| formula | symmetry | theory | result |
|---|---|---|---|
| LuRhF$_6$ | No. 148 | DFT-r2SCAN | high-frequency relative permittivity 2.64; frequency of the lowest-lying optic mode at the zone centre 123 1/cm; highest phonon frequency at Γ with the non-analytical term correction 626 1/cm |
| NaI | No. 216 | r2SCAN+rVV10 | maximum electromechanical coupling coefficient k_t² 8.6 %; maximum longitudinal piezoelectric stress coefficient 0.23 C/m² |